compound & space group & system & method & remark & result \\
\hline
TlSbF₆ & C2/m & (001)-plane biaxial strain: +1%, cell clamped out of plane & sX-LDA & - & calculated energy band gap 4.90 eV \\
MgCu₂O₄ & I4₁/a & - & PBEsol & - & E_f -1.17 eV per atom \\
Mn₂CoSn & F-43m & uniaxial [111] strain of +2.4%, laterally clamped & r2SCAN & - & mean nearest-neighbor separation 2.686 Å; smallest first-neighbour distance of tin 2.698 Å; longest Sn bond length in the first coordination shell 2.739 Å \\
AlB2-type CaSi₂ & P6/mmm & - & r2SCAN & doubtful & intraband plasma frequency ωp (E ∥ c) 3.800 eV; out-of-plane (c-axis) ρλ product 23.79 10⁻¹⁶ Ω m² \\